Relaxed structures from a DFT study of interstitial H near the interface of amorphous SiO2 on monolayer MoS2

They can include metastable forms and reference structures, such as a clean host or a free molecule. Learned potentials proposed many of the starting structures, and made any amorphous part.

A periodic cell (H17Mo32O172S64Si82, net moment 1 μB), relaxed in HSE06+D3(BJ):
367
Lattice="12.6898 10.9897 0 -12.6898 10.9897 0 0 0 22.2049" pbc="T T T"
H -1.75 14.35 0.391
S -0.899 13.855 1.352
S -0.785 2.8 1.535
S 2.38 2.807 1.539
S -5.543 5.533 1.541
S -2.364 5.541 1.538
S 0.806 5.551 1.546
S -7.13 8.289 1.532
S -3.953 8.291 1.529
S -0.786 8.283 1.546
S 8.725 8.309 1.542
S -11.894 11.045 1.54
S -8.726 11.045 1.532
S -5.558 11.039 1.521
S -2.37 11.013 1.509
S 7.137 11.043 1.548
S 10.314 11.038 1.536
S -7.143 13.793 1.534
S -3.995 13.79 1.515
S 5.565 13.784 1.548
S 8.735 13.782 1.54
S -5.558 16.535 1.54
S 3.978 16.528 1.539
S -2.391 16.564 1.522
S 0.821 16.55 1.517
S -0.798 19.288 1.537
S 3.968 5.545 1.55
S 2.4 8.292 1.586
S 5.555 8.296 1.555
S 0.816 11.045 1.568
S 3.97 11.042 1.565
S 2.389 13.777 1.562
S 2.398 19.286 1.564
Mo -2.391 12.871 3.015
Mo -0.796 15.637 3.015
Mo 0.8 1.884 3.075
Mo -3.95 4.624 3.074
Mo -0.784 4.633 3.073
Mo 2.385 4.629 3.088
Mo -5.535 7.375 3.062
Mo -2.376 7.373 3.073
Mo 0.797 7.372 3.092
Mo 3.979 7.364 3.096
Mo 7.152 7.375 3.076
Mo -10.306 10.135 3.079
Mo -7.137 10.129 3.065
Mo -3.967 10.121 3.053
Mo -0.791 10.121 3.07
Mo 2.391 10.12 3.111
Mo 5.559 10.13 3.094
Mo 8.726 10.124 3.079
Mo -8.722 12.876 3.07
Mo -5.554 12.87 3.063
Mo 3.987 12.88 3.095
Mo 7.152 12.874 3.085
Mo 10.32 12.87 3.075
Mo -7.136 15.615 3.081
Mo -3.962 15.617 3.061
Mo 2.386 15.623 3.073
Mo 5.561 15.616 3.082
Mo -2.381 18.374 3.071
Mo 0.793 18.367 3.068
Mo 3.98 18.358 3.075
Mo -0.788 21.114 3.075
Mo 0.862 12.839 3.154
S -0.79 13.798 4.53
S -0.782 2.807 4.595
S 2.386 2.792 4.617
S -5.535 5.548 4.609
S -2.374 5.543 4.609
S 0.792 5.54 4.626
S 3.975 5.532 4.629
S -7.119 8.287 4.588
S -3.963 8.297 4.601
S -0.799 8.294 4.616
S 2.389 8.279 4.637
S 5.574 8.282 4.61
S 8.73 8.29 4.615
S -11.894 11.044 4.617
S -5.546 11.04 4.599
S -2.391 11.046 4.567
S 7.15 11.045 4.625
S 10.311 11.033 4.6
S -8.719 11.053 4.604
S 3.979 11.055 4.631
S -7.131 13.78 4.612
S -3.946 13.775 4.588
S 5.576 13.793 4.629
S 8.744 13.787 4.619
S -5.535 16.527 4.61
S -2.365 16.524 4.585
S 0.779 16.529 4.59
S 3.972 16.534 4.615
S -0.79 19.279 4.611
S 2.384 19.281 4.607
S 0.794 11.009 4.659
S 2.421 13.806 4.653
H 4.893 8.849 6.749
H -7.788 8.863 6.73
O -1.545 1.38 7.107
O -1.544 12.384 7.079
H -0.838 17.697 7.243
H -0.831 6.706 7.252
O -8.076 9.575 7.307
O 4.605 9.56 7.328
H -1.883 11.561 7.434
H 10.785 11.559 7.471
O -1.7 3.966 7.679
H -2.478 8.303 7.705
O -3.014 9.11 7.74
O 9.673 9.111 7.743
O -1.697 14.962 7.673
H -2.477 19.295 7.709
O -1.625 6.643 7.787
O -1.628 17.636 7.784
O 0.642 2.727 7.914
O 0.644 13.72 7.906
Si -0.987 2.563 8.04
O -5.506 9.842 7.999
O 7.18 9.84 7.999
Si -0.986 13.556 8.027
Si -7.048 10.09 8.433
Si 5.64 10.088 8.441
Si -1.838 5.266 8.639
Si -1.838 16.258 8.636
Si -4.285 9.07 8.734
Si 8.403 9.07 8.735
O -7.4 11.64 8.71
O 5.288 11.64 8.709
O -9.587 13.122 8.871
O 3.103 13.126 8.867
O -4.686 7.558 9.14
O 8.002 7.559 9.143
Si 1.549 2.322 9.205
O -3.335 5.324 9.229
Si 1.548 13.313 9.198
O -3.335 16.315 9.226
O -6.045 5.379 9.5
Si -8.127 12.816 9.521
Si 4.561 12.817 9.518
O -7.183 14.112 9.459
O 5.507 14.112 9.459
O -6.045 16.368 9.501
O -1.29 2.227 9.614
O -1.293 13.209 9.598
O 0.922 11.892 9.741
O 0.921 0.903 9.75
O -0.683 5.135 9.759
Si -4.638 6.104 9.804
O -7.206 9.268 9.809
O 5.494 9.277 9.825
O -0.685 16.126 9.758
Si -4.638 17.093 9.804
O -3.961 9.837 10.115
O 8.728 9.839 10.114
O 4.082 5.136 10.272
Si -7.135 15.485 10.298
Si 5.554 15.485 10.296
O 4.081 16.126 10.271
Si -0.545 1.053 10.45
O 1.306 3.45 10.36
O 1.669 6.037 10.438
O -1.502 10.739 10.412
O 11.187 10.742 10.418
Si -0.545 12.041 10.439
O 1.302 14.439 10.356
O 1.667 17.024 10.439
Si 0.591 4.862 10.703
O 3.688 7.639 10.739
Si 0.588 15.85 10.701
O 3.684 18.627 10.742
Si -8.156 8.94 11.048
Si -2.999 10.695 11.044
Si 9.687 10.697 11.046
Si 3.147 6.178 11.058
Si 4.534 8.942 11.055
O -3.572 12.218 11.142
O 9.114 12.22 11.142
O -8.285 12.525 11.104
O 4.401 12.526 11.101
Si 3.146 17.165 11.059
O -9.217 10.131 11.298
O 3.47 10.131 11.301
O -4.552 6.052 11.421
O -4.552 17.039 11.42
O -6.812 15.335 11.885
O 5.877 15.337 11.884
O -0.241 1.446 11.991
O -2.115 5.965 12.002
O -0.243 12.437 11.98
O -2.115 16.957 12.004
Si -8.939 11.483 12.14
Si 3.747 11.485 12.139
O -3.52 3.651 12.207
O -3.516 14.639 12.206
O 0.192 4.983 12.284
O -7.195 8.768 12.344
O 0.19 15.97 12.283
Si -3.523 5.272 12.379
O 5.487 8.767 12.356
O -5.683 13.132 12.441
Si -4.063 13.126 12.389
O 7.003 13.132 12.441
Si 8.622 13.127 12.389
Si -3.522 16.261 12.378
O -2.973 10.076 12.546
O 0.756 10.055 12.515
O 9.71 10.077 12.547
O 0.759 21.043 12.519
O 3.117 5.931 12.667
O -10.321 12.112 12.676
O 2.365 12.114 12.674
O 3.116 16.917 12.668
O -0.159 7.599 12.755
O -0.156 18.587 12.758
Si -0.791 6.122 12.906
Si -11.847 11.636 12.884
Si 0.838 11.638 12.878
Si -0.791 17.111 12.907
Si -6.608 14.286 13.087
Si 6.08 14.288 13.086
O -7.914 11.068 13.326
O 4.772 11.073 13.326
Si 0.701 8.755 13.467
Si -6.896 9.823 13.538
Si 5.787 9.827 13.546
O -5.381 10.343 13.544
O 7.303 10.344 13.55
Si 0.704 19.742 13.47
O 2.207 8.19 13.704
O -3.596 12.311 13.728
O 9.089 12.312 13.729
O -8 13.766 13.736
O 4.687 13.771 13.735
O 2.211 19.178 13.705
Si -3.826 10.694 13.79
Si 8.859 10.695 13.792
O -3.794 5.589 13.927
O -3.794 16.575 13.927
Si 2.779 6.71 14.041
Si 2.781 17.697 14.042
O 0.431 0.862 14.419
O 0.423 11.855 14.412
O -5.796 14.904 14.354
O 6.894 14.906 14.352
O -1.26 5.982 14.452
O -1.261 16.971 14.453
O 1.618 5.978 14.925
O 4.148 6.819 14.909
O -7.154 9.082 14.936
O 5.525 9.093 14.946
O 0.072 9.27 14.881
O 1.619 16.968 14.928
O 4.15 17.804 14.909
O 0.076 20.256 14.885
Si -2.759 6.037 15.077
Si -2.76 17.027 15.076
O -3.32 10.073 15.173
O 9.368 10.074 15.174
Si -8.59 13.831 15.247
Si 4.1 13.835 15.248
O 2.846 3.821 15.254
O 2.844 14.81 15.257
O -3.331 7.471 15.537
O -3.335 18.461 15.534
Si 0.295 10.726 15.562
Si 0.297 21.712 15.568
Si -7.861 7.949 15.832
Si 4.822 7.952 15.836
O -9.065 12.385 15.767
O 3.627 12.387 15.768
Si 1.825 4.795 16.015
Si -5.894 14.667 15.952
Si 6.797 14.668 15.95
Si 1.824 15.786 16.018
O -2.738 5.004 16.315
Si -3.431 8.899 16.269
Si 9.255 8.899 16.268
O -7.463 14.419 16.26
O 5.227 14.424 16.258
O -2.74 15.996 16.317
O -11.017 10.704 16.402
O 1.674 10.708 16.391
O -5.062 13.344 16.41
O 7.628 13.344 16.407
O 0.536 3.914 16.489
O -0.888 11.194 16.51
O 11.8 11.188 16.51
O 0.533 14.906 16.493
O -9.01 8.667 16.714
O 3.672 8.663 16.722
O -5.286 4.91 16.815
O -5.288 15.898 16.818
O -6.746 7.382 16.878
O 5.94 7.384 16.88
Si -9.986 11.808 16.959
Si 2.703 11.809 16.956
O -4.825 9.123 17.088
O 7.861 9.124 17.086
O -2.167 8.928 17.254
O -2.172 19.914 17.254
O 2.456 5.419 17.375
O 2.455 16.408 17.378
Si -3.807 4.902 17.523
Si -3.809 15.893 17.524
O -3.052 12.1 17.572
O 9.637 12.099 17.569
O 1.905 2.01 17.693
O 1.902 12.999 17.69
Si -4.292 13.083 17.822
Si 8.397 13.082 17.82
Si 0.639 3.016 17.861
Si -6.007 8.385 17.938
Si 6.679 8.388 17.937
Si -1.503 11.807 17.859
Si 11.186 11.807 17.858
Si 0.638 14.006 17.863
O -9.046 11.033 18.014
O 3.639 11.034 18.012
Si -8.828 9.433 18.129
Si 3.858 9.434 18.133
O -0.69 2.175 18.208
O -0.691 13.167 18.215
O -3.696 3.514 18.336
O -3.694 14.505 18.338
O -3.497 6.126 18.498
O -7.239 9.293 18.53
O 5.449 9.296 18.53
O -3.499 17.115 18.501
O -0.019 8.505 18.725
Si -1.534 9.081 18.729
O -0.021 19.493 18.718
Si -1.535 20.07 18.727
H -5.872 11.788 18.777
H 6.816 11.785 18.769
Si 2.115 5.235 18.964
O -1.426 10.683 19.032
O 11.262 10.681 19.031
O -5.299 12.534 18.958
O 7.387 12.531 18.952
Si 2.113 16.224 18.967
O 1.006 4.038 19.061
O -9.963 8.836 19.105
O 2.727 8.841 19.115
O 1.005 15.026 19.065
O -5.268 7.79 19.243
O 7.419 7.794 19.243
H 3.966 4.131 19.559
O 1.511 6.579 19.583
Si 1.315 8.179 19.601
H 3.965 15.123 19.572
O 1.506 17.568 19.584
Si 1.313 19.169 19.594
Si -3.796 7.217 19.651
O -2.581 8.301 19.701
Si -3.799 18.21 19.651
O -2.58 19.288 19.702
O 3.455 4.901 19.802
O 3.451 15.894 19.809
O -3.857 6.57 21.119
O 0.961 8.744 21.064
O -3.868 17.559 21.118
O 0.96 19.74 21.054
H -4.644 6.102 21.401
H -4.679 17.143 21.414
H 1.622 8.662 21.759
H 1.62 19.652 21.75

A periodic cell (H17Mo32O172S64Si82, charge -1), relaxed in HSE06+D3(BJ):
367
Lattice="12.6898 10.9897 0 -12.6898 10.9897 0 0 0 22.2049" pbc="T T T"
H -3.939 12.563 0.34
S -3.943 13.665 1.192
S -5.544 11.083 1.447
S -0.77 2.88 1.484
S 2.398 2.896 1.478
S -5.529 5.607 1.483
S -2.348 5.615 1.491
S 0.815 5.632 1.491
S 3.99 5.635 1.499
S -7.116 8.361 1.469
S -3.938 8.358 1.47
S -0.781 8.355 1.494
S 2.404 8.371 1.525
S 5.576 8.368 1.502
S 8.748 8.374 1.52
S -11.879 11.127 1.485
S -8.708 11.125 1.463
S -2.348 11.073 1.453
S 0.806 11.113 1.475
S 3.977 11.121 1.481
S 7.154 11.118 1.489
S 10.329 11.114 1.488
S -7.123 13.904 1.462
S -0.765 13.899 1.454
S 2.393 13.875 1.469
S 5.574 13.863 1.477
S 8.75 13.859 1.484
S -5.484 16.595 1.542
S 0.807 16.633 1.482
S 3.983 16.609 1.472
S -0.789 19.358 1.503
S 2.405 19.367 1.511
S -2.403 16.603 1.55
Mo -5.503 12.941 2.936
Mo -2.383 12.939 2.933
Mo 0.821 1.968 3.018
Mo -3.94 4.698 3.02
Mo -0.77 4.71 3.025
Mo 2.4 4.718 3.03
Mo -5.523 7.448 3.003
Mo -2.366 7.448 3.024
Mo 0.802 7.454 3.037
Mo 3.984 7.456 3.041
Mo -10.284 10.221 3.019
Mo -7.124 10.202 3
Mo -3.954 10.184 2.992
Mo -0.774 10.193 3.018
Mo 2.39 10.22 3.027
Mo 5.561 10.217 3.026
Mo 8.738 10.209 3.033
Mo 10.334 12.949 3.023
Mo -8.695 12.959 2.995
Mo 0.802 12.952 2.997
Mo 3.978 12.959 3.007
Mo 7.157 12.952 3.021
Mo -7.116 15.718 3.036
Mo -0.767 15.718 3.022
Mo 2.396 15.705 3.012
Mo 5.568 15.692 3.012
Mo 3.993 18.438 3.012
Mo 0.812 18.453 3.032
Mo -0.768 21.198 3.027
Mo 7.159 7.467 3.053
Mo -2.353 18.464 3.061
Mo -3.95 15.753 3.183
S -0.764 2.882 4.546
S -5.531 5.62 4.547
S -7.106 8.367 4.527
S -3.957 8.372 4.547
S -8.693 11.145 4.537
S -5.529 11.139 4.515
S -2.386 11.132 4.504
S 10.326 11.116 4.549
S -3.941 13.83 4.519
S -7.089 13.854 4.522
S -0.796 13.867 4.501
S 2.383 13.869 4.54
S 3.986 16.61 4.549
S 2.418 2.876 4.55
S -2.363 5.617 4.559
S 0.808 5.623 4.572
S 3.981 5.623 4.575
S -0.787 8.372 4.568
S 2.39 8.385 4.569
S 5.567 8.386 4.559
S 8.741 8.391 4.585
S -11.867 11.132 4.561
S 0.798 11.137 4.554
S 3.972 11.147 4.553
S 7.148 11.13 4.565
S 5.563 13.868 4.552
S 8.747 13.861 4.561
S -5.578 16.649 4.626
S -2.303 16.644 4.614
S 0.822 16.616 4.562
S -0.756 19.383 4.58
S 2.413 19.371 4.554
H -7.783 8.974 6.616
H 4.951 9.007 6.619
H -1.712 17.371 6.76
H -2.196 11.918 7.023
O -1.587 1.409 7.094
O -1.313 12.28 7.102
H -0.883 6.671 7.191
O -8.088 9.624 7.256
O 4.65 9.648 7.272
H 10.84 11.536 7.419
O -1.721 3.972 7.695
H -2.505 8.275 7.691
O -3.069 9.062 7.698
O -1.742 14.9 7.682
O -1.685 17.549 7.712
O -1.631 6.642 7.792
O 9.719 9.116 7.8
H -2.419 19.309 7.764
O 0.622 2.727 7.921
O 0.677 13.741 7.918
Si -1.009 2.566 8.042
O -5.527 9.85 7.998
O 7.21 9.833 8.031
Si -0.945 13.538 8.023
Si -7.074 10.098 8.407
Si 5.661 10.092 8.436
Si -1.855 5.273 8.649
Si -1.879 16.214 8.626
Si -4.305 9.069 8.723
O -7.409 11.644 8.73
Si 8.428 9.052 8.763
O 5.328 11.635 8.784
O -9.603 13.122 8.882
O 3.127 13.128 8.904
O 8.038 7.53 9.144
Si 1.531 2.321 9.209
O -3.349 5.347 9.247
O -4.721 7.575 9.18
Si 1.567 13.322 9.215
O -3.359 16.237 9.282
O -6.062 5.393 9.534
Si -8.143 12.82 9.529
O -7.206 14.121 9.468
O 5.522 14.118 9.498
O -6.067 16.375 9.515
O -1.306 2.218 9.617
Si 4.582 12.819 9.56
O -1.273 13.213 9.599
O -0.709 16.144 9.739
O 0.908 0.9 9.756
O -0.705 5.134 9.776
Si -4.655 6.119 9.829
O -7.268 9.243 9.759
O 5.452 9.215 9.773
O 0.943 11.899 9.752
Si -4.645 17.07 9.819
O -3.953 9.857 10.087
O 8.723 9.803 10.162
O 4.066 5.15 10.292
Si -7.155 15.491 10.31
Si 5.545 15.493 10.332
O 4.066 16.119 10.304
O 1.288 3.447 10.367
O -1.49 10.736 10.422
O 11.178 10.737 10.431
Si -0.533 12.036 10.432
O 1.295 14.453 10.363
O 1.647 17.032 10.442
Si -0.558 1.05 10.454
O 1.648 6.034 10.457
Si 0.572 4.857 10.713
Si 0.562 15.861 10.685
O 3.645 7.649 10.792
O 3.661 18.62 10.785
Si -8.175 8.941 11.033
Si 4.526 8.943 11.041
Si -2.994 10.702 11.03
Si 3.123 6.178 11.085
Si 9.683 10.687 11.069
O -3.567 12.226 11.137
O -8.298 12.532 11.114
O 4.411 12.55 11.148
Si 3.118 17.157 11.08
O 9.099 12.208 11.157
O -9.229 10.136 11.296
O 3.488 10.153 11.29
O -4.56 6.057 11.446
O -4.58 17.036 11.439
O -6.832 15.33 11.897
O 5.869 15.35 11.922
O -0.251 1.445 11.995
O -2.122 5.971 12.019
O -0.236 12.429 11.979
O -2.141 16.98 12.007
Si -8.951 11.483 12.144
O -3.524 3.649 12.206
Si 3.752 11.49 12.161
O -3.517 14.644 12.216
O 0.178 4.974 12.298
O -7.179 8.791 12.306
O 5.508 8.786 12.325
O 0.159 15.976 12.269
Si -3.528 5.27 12.392
O -5.682 13.132 12.439
Si -4.061 13.129 12.386
Si 8.613 13.128 12.398
Si -3.537 16.265 12.387
O 0.765 10.046 12.53
O -2.985 10.074 12.53
O 6.994 13.137 12.453
O 0.755 21.042 12.527
O 9.726 10.085 12.577
O 3.093 5.915 12.691
O -10.331 12.112 12.685
O 2.365 12.107 12.695
O 3.071 16.898 12.688
O -0.156 7.594 12.773
O -0.166 18.592 12.76
Si -0.796 6.12 12.919
Si -11.857 11.636 12.89
Si 0.836 11.633 12.885
Si -0.81 17.118 12.902
Si -6.613 14.278 13.093
Si 6.074 14.289 13.114
O -7.927 11.062 13.329
O 4.765 11.058 13.352
Si 0.701 8.751 13.486
Si -6.896 9.824 13.52
Si 5.797 9.82 13.538
O -5.387 10.357 13.538
O 7.306 10.355 13.547
Si 0.695 19.742 13.478
O 2.204 8.181 13.734
O -3.593 12.31 13.724
O 9.084 12.324 13.742
O -8.002 13.754 13.749
O 2.198 19.172 13.721
Si -3.828 10.693 13.779
Si 8.859 10.706 13.809
O 4.681 13.774 13.765
O -3.793 5.572 13.944
O -3.805 16.574 13.938
Si 2.772 6.699 14.067
Si 2.762 17.689 14.061
O 0.42 0.863 14.425
O 0.412 11.853 14.417
O -5.797 14.893 14.359
O 6.902 14.887 14.38
O -1.26 5.979 14.466
O -1.27 16.973 14.45
O 4.149 6.802 14.922
O -7.144 9.06 14.907
O 5.555 9.053 14.924
O 0.065 9.272 14.896
O 4.148 17.793 14.902
O 0.063 20.258 14.891
O 1.618 5.97 14.961
O 1.613 16.979 14.976
Si -2.759 6.027 15.091
Si -2.767 17.032 15.081
O -3.324 10.063 15.159
O 9.354 10.088 15.195
O 2.843 3.808 15.272
Si -8.589 13.822 15.261
Si 4.097 13.845 15.28
O 2.847 14.829 15.296
O -3.334 7.462 15.547
O -3.339 18.47 15.53
Si 0.291 10.731 15.573
Si 0.29 21.713 15.574
Si -7.855 7.94 15.816
Si 4.835 7.941 15.837
O -9.059 12.375 15.786
O 3.616 12.399 15.794
Si 1.831 4.783 16.045
Si -5.893 14.66 15.959
Si 6.798 14.659 15.98
Si 1.828 15.798 16.067
O -2.728 4.993 16.326
Si -3.438 8.898 16.265
Si 9.246 8.901 16.278
O -7.462 14.415 16.268
O 5.229 14.428 16.282
O -2.74 16.006 16.324
O -11.019 10.7 16.4
O 1.671 10.71 16.398
O -5.063 13.337 16.42
O 7.615 13.33 16.449
O 0.54 3.905 16.519
O -0.889 11.206 16.521
O 11.8 11.194 16.521
O 0.537 14.918 16.535
O -9 8.672 16.69
O 3.687 8.68 16.701
O -5.272 4.903 16.832
O -5.287 15.894 16.818
O -6.743 7.374 16.863
O 5.939 7.376 16.894
Si -9.987 11.795 16.972
Si 2.693 11.813 16.979
O -4.834 9.125 17.078
O 7.853 9.117 17.096
O -2.177 8.941 17.251
O -2.177 19.917 17.256
O 2.47 5.397 17.405
O 2.459 16.419 17.43
Si -3.794 4.892 17.538
Si -3.81 15.896 17.53
O -3.058 12.094 17.585
O 9.642 12.097 17.592
O 1.909 1.996 17.71
O 1.878 12.987 17.716
Si -4.292 13.084 17.834
Si 0.645 3.003 17.889
Si -6.008 8.373 17.929
Si -1.506 11.811 17.874
Si 11.189 11.8 17.878
Si 8.399 13.074 17.855
Si 0.632 14.009 17.901
Si 6.675 8.383 17.955
O -9.057 11.011 18.026
O 3.632 11.029 18.025
Si -8.831 9.41 18.121
Si 3.856 9.43 18.127
O -0.684 2.165 18.235
O -0.707 13.175 18.235
O -3.692 14.506 18.339
O -3.679 3.507 18.353
O -3.477 6.122 18.502
O -7.243 9.271 18.527
O 5.44 9.288 18.539
O -3.51 17.121 18.503
O -0.027 8.497 18.698
Si -1.537 9.081 18.724
O -0.026 19.475 18.695
Si -1.538 20.059 18.729
H -5.858 11.785 18.806
H 6.703 11.91 18.784
Si 2.114 5.226 18.994
O -1.423 10.679 19.039
O 11.272 10.668 19.041
O -5.298 12.543 18.974
O 7.418 12.508 18.999
Si 2.105 16.223 19.011
O 1.018 4.019 19.091
O -9.963 8.785 19.08
O 2.719 8.816 19.088
O 0.996 15.026 19.104
O -5.264 7.779 19.23
O 7.415 7.794 19.26
O 1.488 6.573 19.583
Si 1.303 8.175 19.585
O 1.467 17.559 19.634
Si 1.299 19.164 19.591
H 3.921 4.104 19.703
Si -3.792 7.213 19.651
O -2.582 8.301 19.697
Si -3.804 18.205 19.669
O -2.582 19.282 19.702
O 3.485 15.84 19.755
O 3.445 4.918 19.854
H 3.52 15.863 20.712
O 0.945 8.766 21.032
O 0.948 19.801 21.021
O -3.855 6.566 21.114
O -3.85 17.552 21.126
H -4.649 6.128 21.426
H -4.647 17.162 21.492
H 1.593 8.686 21.741
H 1.588 19.725 21.737
